Calculated properties

S3SeTiV [No. 156] by r2SCAN+D3(BJ) -> net magnetic moment μ 0.17 Bohr magnetons per atom
Mn4Al4Si3Ge [I4mm] by HSE -> net magnetic moment μ 1.12 Bohr magnetons per atom
Ba2GdO6Sb double perovskite by OFR2 -> net magnetic moment μ 0.70 Bohr magnetons per atom
CuIn2Sc3 [No. 123] by HSE -> net magnetic moment μ 0.06 Bohr magnetons per atom
AuNi [No. 129] by HISS (remark: doubtful: the cell isn't fully relaxed) -> net magnetic moment μ 0.54 Bohr magnetons per atom
Mg3Se4V [No. 215] by GGA-PBEsol -> net magnetic moment μ 0.38 Bohr magnetons per atom
inverse Heusler CoMn2Si by OFR2 (remark: doubtful) -> net magnetic moment μ 0.75 Bohr magnetons per atom
MnPtBr6 [R-3] by MS1 -> net magnetic moment μ 0.00 Bohr magnetons per atom
Cd3Ti4 [No. 191] by r²SCAN (remark: doubtful) -> net magnetic moment μ 0.01 Bohr magnetons per atom
MnSbSnSr [No. 63] by GGA-PBEsol -> net magnetic moment μ 0.68 Bohr magnetons per atom
CdI2-type vanadium(II) iodide [No. 164] by HSE06+D3(BJ) -> net magnetic moment μ 1.00 Bohr magnetons per atom
Ba2ErO6P [No. 225] by OFR2 -> net magnetic moment μ 0.30 Bohr magnetons per atom
Cu2MnZrSe4 [Fmm2] by HISS -> net magnetic moment μ 0.00 Bohr magnetons per atom
GeNiO3 [No. 148] by HSE -> net magnetic moment μ 0.40 Bohr magnetons per atom
NiCuAl2 [P4/mmm], on the lattice of NiPtAl2 by AM05 -> net magnetic moment μ 0.00 Bohr magnetons per atom
rutile vanadium(IV) oxide [No. 136] by SOGGA -> net magnetic moment μ 0.33 Bohr magnetons per atom